According to DFT-r2SCAN, V_Si near the nitrided SiO$_{2}$/4H-SiC interface on the polar faces (3.8 Å into the 4H-SiC from interface 2, the C face, (000-1), of 4H-SiC against nitrided SiO2, at a site bonded to 4 C) (remark: one site in one model; the defect moves or rebonds away from this site; the same calculation in HSE06 missed its lab check) has an effective correlation energy U (negative for negative-U behavior), charge state -1 of 0.90 eV. At the G₀W₀@r2SCAN + r2SCAN relaxation energies level, C on Y's site in orthorhombic YF3 (Pnma) (remark: an unsure finite-size correction; the host's gap may be too narrow; not converged with the cell's size; not checked against measurements) shows a transition level ε(4-/5-) measured from the VBM of 9.86 eV. At the RPBE on rescaled r2SCAN geometries level, a free-standing 1.82 nm thick (111) film of OsAl (Pm-3m) (21 atomic layers, both faces Al-terminated) shows a N(E$_{F}$) of 0.824 states/(eV atom). At the HSE06 ΔSCF on r2SCAN geometries level, an In atom (neighbours O at 2.10, 2.17, 2.18, 2.20, 2.33 and 2.49 Å; nearest metal Zn at 3.01 Å; 2.93 Å from the defect) at interstitial H (charge +1; as a hydroxyl; nearest metals Zn at 2.5 Å, In at 2.8 Å, In at 2.9 Å, In at 3.0 Å and In at 3.0 Å) in amorphous In-Ga-Zn oxide (In:Ga:Zn = 10:1:1) (remark: not checked against measurements; a learned potential made the glass; the structure isn't a minimum in HSE06; includes a lasting rearrangement of the glass; without the cell's charged background, about 0.2 eV higher per unit of positive charge) shows an In 3d core-level shift (CLS) from the mean In binding energy in the pristine film of 0.49 eV. At the DFT-r2SCAN level, Mg on Al's site next to Si on Al's site in alpha-Al2O3 (R-3c) (charge 0) shows a mean QTAIM charge q(O) of 3 atoms 1.5 Å from the centre of the defect of -1.65 e, a mean QTAIM charge q(O) of 6 atoms 2.7 Å from the centre of the defect of -1.66 e, a mean QTAIM charge q(Al) of 2 atoms 2.8 Å from the centre of the defect of 2.51 e, a mean QTAIM charge q(Al) of 3 atoms 2.9 Å from the centre of the defect of 2.51 e and a mean QTAIM charge q(O) of 2 atoms 4.6 Å from the centre of the defect of -1.67 e. According to r2SCAN on HSE06 geometries, Cu on Zn's site next to interstitial Li in wurtzite ZnO (P63mc) (charge +1, spin 1/2, about C1 symmetry) has a total spin population on the Cu atoms of 0.65 electrons, a total spin population on the Li atoms of 0.00 electrons, a total spin population on the O atoms of 0.32 electrons and a total spin population on the Zn atoms of 0.03 electrons. According to r2SCAN with half a core hole, an O atom (neighbours In at 2.09 Å (which has 6 O), In at 2.10 Å (5 O), In at 2.29 Å (6 O), In at 2.29 Å (5 O)) in amorphous oxide with a metal composition of In:Ga:Zn = 3:1:1 (defect-free quenched configuration #8, spectral broadening 1 eV, measured ZnO peak used as the energy calibration standard) (remark: not checked against measurements; a learned potential made the glass) has a cross section at the 1st of 3 maxima in the O K-edge NEXAFS spectrum of 1.25 Mb, a maximum cross-section σ$_{max}$ of O K-edge absorption peak 2 of 3 of 0.86 Mb and a maximum cross-section of the 3rd of 3 peaks in the O K-edge absorption spectrum of 0.93 Mb. According to r2SCAN+rVV10, an isolated Zn adatom at the A-type step (square microfacet) of Ag(111) has an energy at the lower step edge relative to the terrace of -0.528 eV. At the DD-r2SCAN level, a vacancy of O next to interstitial H in HfZrO4 (Pc) (on the O site with 2 Hf + 1 Zr neighbours at a mean 2.11 Å, net spin 1 μB at charge +2 and 0 μB at charge +1, in a metastable form at charge +1) (remark: one charge is never the lowest (negative U); the pair isn't bound at some charges; from an extrapolated curve; such barriers missed their lab check, and real ones can be far lower) shows a classical electron-capture energy barrier from the crossing of the configuration-coordinate curves, initial charge +2 of 0.31 eV. According to HSE06 on r2SCAN geometries, an In atom (bonded to 6 O; 2.76 Å from the defect) at interstitial H (charge +1; as a hydroxyl; nearest metals Zn at 2.2 Å, Zn at 2.4 Å, Zn at 2.6 Å, Zn at 2.7 Å and In at 2.8 Å) in amorphous indium zinc oxide with an atomic In:Zn ratio of 1:5 (remark: such values missed their lab check, which had only other elements; a learned potential made the glass) has a C_Q(¹¹⁵In) of -100 MHz. At the rev-vdW-DF2//r2SCAN+rVV10 level, the reaction S(g) → S(surface) on tungsten (110) surface, bare before adsorption, with 10.6 × 10¹⁴ S atoms/cm² adsorbed (0.85 nm² supercell) (remark: r2SCAN+rVV10 missed its lab check) shows an average reaction energy from zero to this coverage of -5.64 eV. At the r2SCAN+rVV10 level, one Cl atom on free-standing graphene with a six-atom hole (one ring) whose 6 rim atoms are replaced by N (remark: r2SCAN+rVV10 missed the one such barrier measured) shows an energy at the transition state for passing through, with respect to adsorption on the pristine sheet of 0.91 eV. At the LAK on r2SCAN geometries level, an O atom (bonded to 4 In; 3.19 Å from the defect) at interstitial H (charge -1; as H on metal; nearest metals In at 1.8 Å, In at 3.1 Å, In at 3.4 Å, In at 3.5 Å and In at 3.5 Å) in amorphous oxide with a metal composition of In:Ga:Zn = 4:1:1 (remark: such values missed their lab check; a learned potential made the glass; usually not the lowest form at this charge; the sign means little, as η is near 1) shows a ¹⁷O quadrupole coupling constant (C_Q) of 2.49 MHz. At the r2SCAN on HSE06 geometries level, the vacancy–Mn complex (Vac$_{Ga}$–Mn$_{Ga}$) in alpha-GaN (charge 0, spin 5/2, about Cs symmetry, nucleus: Ga with 4 N at 1.95 Å, 3.19 Å from the atom with the most spin, mean of 2 alike) (remark: may be spin-contaminated) shows a C$_{Q}$(⁶⁹Ga) of -2.17 MHz and a spin density integrated over the atom's Voronoi cell of 0.008 electrons. At the ωB97M-V/C-PCM//B3LYP-D4 level, water-induced Si–O bond scission in aqueous Si(OH)F$_{2}$-OSiH$_{3}$ (a molecular model of SiO$_{2}$) (1 extra explicit H2O, pure water, associative mechanism) (remark: this method missed its lab check; the change with temperature is unreliable) shows a log₁₀(k$_{TST}$/s⁻¹) per bond (pure H₂O, 80 °C) of -0.1 and a log₁₀(k$_{TST}$/s⁻¹) per bond (pure H₂O, 160 °C) of 0.9. At the DFT-r2SCAN level, V on Si's site at the Si core of the Frank partial of vacancy type in SiC (P63mc) (4H polytype, Burgers vector 1/4[0001], line along ⟨11-20⟩, fault plane (0001), lowest core structure found, one defect per 12.3 Å of line) (remark: this method missed its lab check in Si) shows a binding energy to the dislocation (positive = attractive) at a Fermi level 0.57 eV above the VBM of 1.15 eV and a binding energy to the dislocation (positive = attractive) at a Fermi level 1.74 eV above the VBM of 1.38 eV. According to RPBE + transition-state theory with r2SCAN vibrations, V_W-V_Si divacancy in WSi$_{2}$ (I4/mmm, No. 139) (remark: the same calculation in r2SCAN missed its lab check on diffusion in compounds; a lower path may exist; uses lower magnetic states in which it wasn't relaxed) has a log10 D$_{defect}$ (cm²/s) at 300 °C, in-plane (⊥ c) of -33.9. At the TASK on r2SCAN geometries level, heavily thallium-doped GaAs (F-43m, 1.4×10²¹ dopant atoms/cm³ on 6.25% of the gallium sites) (periodic charge-neutral doping, pristine r2SCAN lattice constants, SOC not included) (remark: not checked against measurements) shows a shift of the valence band maximum on doping, referenced to the host atomic cores of 0.072 eV, a spectral weight retained by the valence band edge of 96 %, a Tl character of the VBM of 2.8 %, a doping-induced conduction band edge shift (aligned at the host cores) of -0.035 eV, a fraction of spectral weight preserved at the conduction band edge of 99 % and a Tl contribution to the conduction band minimum of 5.9 %. At the ωB97M-V/C-PCM//B3LYP-D4 level, the aqueous cleavage of the Si-O bond of Si(NH2)2(OH)-OSiH3 (a cluster model of silicon oxynitride) by HF with H3PO4 (3 further explicit waters, etchant at 1 mol/L, its parts already together, associative path) (remark: this method missed its lab check) shows a ΔG(INT4) vs. separated reactants (adduct, 25 °C) of -66.3 kJ/mol, a free-energy difference at 25 °C (fifth intermediate, an adduct, minus separated reactants) of -54.1 kJ/mol, a free energy of the sixth transition state (Si-O bond breaking) relative to the isolated reactants at 25 °C of -26.6 kJ/mol and a Gibbs free energy of the product complex relative to the separated reactants at 25 °C of -68.0 kJ/mol. According to transition-state theory on HSE06-D3(BJ)//r2SCAN+rVV10 with a ωB97M-V cluster correction, the etch step (*N)2SiF2 + HCl(g) + NH3(g) → (*N)SiClF2 + *NH + NH3(g) (HCl breaking the Si-N back bond, with NH3 as the proton's relay; once the site has reacted with 1 HF; the site also has a dative bond to *NH2) on β-Si3N4(0001) with 6.0 NH2 and 6.0 NH per nm² (1.50 nm² cell) (remark: r2SCAN+rVV10 missed its lab check on barriers; a higher saddle may lie on the way; other bonds change too; the saddle covers only a later part of the step) has a common logarithm of the rate coefficient in s⁻¹ for crossing the barrier from the adsorbed state at 25 °C of -36.3, a common logarithm of the rate coefficient in s⁻¹ for crossing the barrier from the adsorbed state at 250 °C of -16.0 and a common logarithm of the rate coefficient in s⁻¹ for crossing the barrier from the adsorbed state at 600 °C of -5.2. At the DFT-r2SCAN level, a Zn atom (bonded to 3 O; to 4 O without the defect; 2.44 Å from the defect) at an O vacancy (charge 0; the missing O was bonded to 2 Ga and 2 Zn; nearest metals Ga at 1.2 Å, Ga at 1.6 Å, Zn at 2.4 Å, Zn at 2.4 Å and Zn at 3.4 Å) in amorphous gallium zinc oxide with an atomic Ga:Zn ratio of 1:1 (remark: not checked against measurements; a learned potential made the glass; with the core hole its sign may differ) shows a Zn 1s binding energy shift without final-state effects, relative to the Zn average in the defect-free film of 0.90 eV and an initial-state Zn 1s core-level binding energy shift relative to the same atom in the defect-free structure of 0.66 eV. At the TASK on r2SCAN geometries level, BAs (F-43m) with Si on 3.12% of the As sites (1.1×10²¹ cm⁻³) (periodic array of neutral dopants, at the undoped r2SCAN lattice, no spin-orbit coupling) (remark: not checked against measurements) shows an E$_{VBM}$ − E$_{F}$ (pristine host, rigid bands, equal hole concentration) of 0.440 eV and a N(E$_{F}$) of the undoped host with rigid bands at the same hole concentration of 4.2e+21 per eV per cm³. According to LAK + Landauer transport, the Σ41 (540)[001] symmetric tilt grain boundary in fcc Au (remark: the same calculation in r2SCAN missed its lab check; may depend on the cell's size) has a RA of 0.0954 fΩ m², a 1 − T̄ (T̄ = mean electron transmission probability) of 7.93 % and an area-normalised Landauer conductance, G/A of 0.8310 ×10¹⁵ S/m². At the G0W0@ωB97X-D3(BJ)//ωB97X-D3(BJ) level, gaseous Al(CH2SiMe3)Cl2 (name: dichloro(trimethylsilylmethyl)aluminium) shows a negative of the energy of occupied level 1 relative to vacuum, counted from the highest, degenerate levels grouped of 10.3 eV. At the HSE06 on r2SCAN geometries level, an O atom (bonded to 3 Ga; 2.54 Å from the defect) at an O vacancy (charge +2; the missing O was bonded to 3 Ga; nearest metals Ga at 1.4 Å, Ga at 2.0 Å, Ga at 2.3 Å, Ga at 2.7 Å and Ga at 3.3 Å) in glassy Ga$_{2}$O$_{3}$ (remark: such values missed their lab check; a learned potential made the glass; the sign means little, as η is near 1) shows a ¹⁷O quadrupole coupling constant (C_Q) of 5.28 MHz. According to DFT-r2SCAN, a Zn atom (bonded to 4 O; 3.20 Å from the defect) at interstitial H (charge +1; as a hydroxyl; nearest metals Zn at 2.5 Å, In at 2.6 Å, In at 2.7 Å, In at 3.1 Å and Zn at 3.1 Å) in amorphous indium zinc oxide with an atomic In:Zn ratio of 2:1 (remark: such values missed their lab check; a learned potential made the glass; includes a lasting rearrangement of the glass) has a nuclear quadrupole coupling constant C_Q of ⁶⁷Zn of -22.5 MHz and a η$_{Q}$ of 0.87. According to optB88-vdW on rev-vdW-DF2 geometries, an ordered monolayer of the thiol C11H24OS (R-SH → RS* + ½ H2, R = 11-hydroxyundecyl) on unmodified aluminum (111) (4.15 molecules/nm², 2 per cell) (remark: not checked against measurements; noisy by about 0.05 eV) has a substrate work function before coating of 4.21 eV. At the transition-state theory on rev-vdW-DF2//r2SCAN+rVV10 level, the reaction ZnEt2 → ZnEt* + Et* (dissociative adsorption) on bare monoclinic ZrO$_{2}$($\bar{1}$11) (cell area 1.33 nm²) (remark: r2SCAN+rVV10 missed its lab check on barriers; a lower path may exist; the saddle may be that of another motion) shows a common logarithm of the rate coefficient in s⁻¹ for reaction from the adsorbed state at T = 100 °C of 4.4, a common logarithm of the rate coefficient in s⁻¹ for reaction from the adsorbed state at T = 200 °C of 6.3, a common logarithm of the rate coefficient in s⁻¹ for reaction from the adsorbed state at T = 300 °C of 7.4 and a common logarithm of the rate coefficient in s⁻¹ for reaction from the adsorbed state at T = 400 °C of 8.3. According to ωB97M-V/SMD//B3LYP-D4, In–As bond oxidation in In(OH)$_{2}$(H$_{2}$O)-AsH$_{2}$ (InAs cluster model) by aqueous H$_{2}$O$_{2}$ (3 additional explicit water molecules, 1 M etchant, stepwise oxidation) (remark: this method missed its lab check; probably too high, as this functional overestimates saddles with a long O-O bond; the metal has fewer neighbors than in many solids, so may react far more easily than its film; the metal may hold too few waters; ωB97M-V's barriers on metals are below measured ones) has a per-bond log10 TST rate (rate in s⁻¹) for 1 M etchant at T = 25 °C of -7.6. According to ωB97M-V/SMD//B3LYP-D4, the aqueous-phase reaction of OH⁻/N(CH$_{3}$)$_{4}$⁺ with the low-k OSG model cluster Si(OSiH$_{3}$)$_{2}$(OH)–CH$_{3}$ that breaks the Si–C bond (3 extra explicit H2O, [preassociated etchant] = 1 M, associative mechanism) (remark: this method missed its lab check) has an electronic energy ΔE of the prereaction complex referenced to the free reactants of -88.1 kJ/mol, an electronic energy of the first transition state (Si-O bond formation) relative to the separated reactants of -26.1 kJ/mol, a ΔE$_{elec}$ of the intermediate (adduct) vs. separated reactants of -58.2 kJ/mol, an electronic energy of TS2 (Si-C bond cleavage and H transfer) relative to the separated reactants of 51.2 kJ/mol and an electronic energy of the post-reaction complex with respect to the separated reactants of -170.9 kJ/mol. At the DFT-HSE06 level, a substitutional Cr impurity (Cr$_{C}$) in cubic diamond (C) (charge -1, spin 1/2, about D2d symmetry, nucleus: C with 4 C at 1.50 to 1.56 Å, 2.56 Å from the atom with the most spin, mean of 4 alike) shows a ¹³C Fermi contact term a of 29.9 MHz, an axial component b of the carbon-13 hyperfine tensor (A∥ = a + 2b) of 2.06 MHz, a spin density integrated over the atom's Voronoi cell of 0.014 electrons, a l = 0 projected spin population in the atom's PAW sphere of 0.004 electrons and a l = 1 component of the spin population in the atom's PAW sphere of 0.008 electrons. At the HSE06 ΔSCF on r2SCAN+rVV10 geometries level, a C atom (in C5H5FeO3; bonded to H, 2 C and Fe; one of 3 alike) of the adsorbed product of the step O-Fe(C5H5)* + O3 → O-Fe(C5H5O3)* (earlier: FeCp2 binds at O-H and loses Cp as CpH) on (101)-oriented α-cristobalite SiO$_{2}$ with a single-silanol surface concentration of 4.9 × 10¹⁴ cm⁻² (at a coverage of 0.61/nm²) (remark: its lab check passed, but had no case like this; the product may have lower forms; less sure, as electrons probably drifted into a level that the hole pulls down) shows a C 1s binding energy (referenced to the vacuum level of the adsorbate-free surface, calibrated to one measured line) of 290.24 eV.